DFT results

rhombohedral ordered SrSe0.75S0.25 (R-3m, rhombohedral) by DFT (r2SCAN) => bulk modulus 47 GPa
tetragonal SrMoO4 by DFT (r2SCAN) => lattice thermal conductivity in its best direction at 300 K by the Boltzmann equation in r2SCAN 3.89 W/(m K)
Zn2Ga2O5 (R3m) by hybrid DFT (HSE06) => calculated band gap 3.00 eV
hexagonal ordered ScSb0.5P0.5 (P63/mmc, hexagonal), (10-10)-oriented surface by DFT (r2SCAN) => surface energy 0.91 J/m2
Hf2ZrC2 (R-3m) by the bands' velocities (r2SCAN, with PBEsol's spin-orbit correction) => plasma energy in r2SCAN, with any correction for spin-orbit coupling 3.54 eV
rhombohedral CaMg3(CO3)4 (R32, rhombohedral) by hybrid DFT (HSE06) => calculated least direct gap 7.04 eV
cubic La3BiO6 (I213, cubic) by DFT (r2SCAN) => net magnetic moment 0.00 μB/atom
Zr3AlC (P4/mbm) by DFT (r2SCAN) => volume 18.4 Å³/atom
monoclinic Ca3MnO4 (C2/m, monoclinic) by hybrid DFT (HSE06) => birefringence at 193 nm on HSE06's bands 0.049, refractive index at 193 nm on HSE06's bands 2.42
CsHoZnTe3 (Cmcm) by hybrid DFT (HSE06) => density 5.59 g/cm³, energy above competing phases -24 meV/atom; vs experimental value: density = 5.847 g/cm³ (orthorhombic, 153 K, calculated from X-ray cell)
monoclinic Tm2Ta2C3 (C2/m, monoclinic) by DFT (r2SCAN) => formation energy -0.69 eV/atom
CdFe2O4 spinel ferrite by PBE0 => largest atomic moment 4.06 μB, magnetisation 0.00 T, lead of parallel spins over the best other order -10 meV per magnetic atom
monoclinic Ca2MnSbO6 (P21/m, monoclinic) by r2SCAN+U => calculated least direct gap 1.18 eV, calculated band gap with spin-orbit coupling 0.98 eV
tetragonal Cu2ZnSiTe4 (I-4, tetragonal), temperature: 300 by r2SCAN+rVV10 => lattice thermal conductivity in its best direction at 300 K by the Boltzmann equation in r2SCAN 8.82 W/(m K), mean lattice thermal conductivity with one isotope of each element at 300 K by the Boltzmann equation in r2SCAN 8.90 W/(m K), share of the heat-carrying phonons' scattering that is by four-phonon collisions at 300 K by the Boltzmann equation in r2SCAN 14.4 %, free path beyond which half of the heat is carried at 300 K by the Boltzmann equation in r2SCAN 144.5 nm, lattice thermal conductivity along a at 300 K by the Boltzmann equation in r2SCAN 8.82 W/(m K), lattice thermal conductivity along b at 300 K by the Boltzmann equation in r2SCAN 8.82 W/(m K)
orthorhombic ScTi2N2 (Immm, orthorhombic) by phonons alone in r2SCAN, at 300 K => mean free path of electrons at 300 K in r2SCAN 5.6 nm
tetragonal Ba3In2O6 (I4/mmm, tetragonal), gap: HSE06, wavelength: 532, thickness: 500 by DFT (r2SCAN) => calculated Kane energy of the transition across the least direct gap 3.42 eV